First-principles data

Crystal & Space group & Functional & V/N [Å³ per atom] \\
\hline
Sc$_5$Ga$_3$ & No. 193 & HSE06 hybrid DFT & 21.2 \\